Within DD-r2SCAN, substitutional Co on the Hf site in baddeleyite-type HfO2 (total magnetic moment 2 μB for q = +1 and 3 μB for q = 0, metastable configuration at q = 0) (remark: the same atoms are lower as another defect; the spin is unsure; a lower electronic state was found; the host also self-traps holes; such barriers missed their lab check, and real ones can be far lower) is found to have a classical capture barrier from the configuration-coordinate curves (hole capture at charge 0) of 0.00 eV and a Marcus capture barrier (hole capture at charge 0) of 0.00 eV.